First-principles data

Gd2MoO6 [I41/acd] by DFT-r2SCAN → net magnetic moment 0.00 μB per atom